DFT results

Q: What does HSE give for Y6As5Bi (C2/m)?
A: The density of states N(E) averaged over approximately EF ± 0.4 eV is 0.073 states/eV per atom.